DFT results

| compound | space group | theory | formation energy [eV per atom] |
|---|---|---|---|
| KAs$_4$N$_3$O$_6$ | P6/mmm | DFT (LDA) | -1.11 |
| Mg$_4$Sc$_2$N | I4/mmm | TM | -0.09 |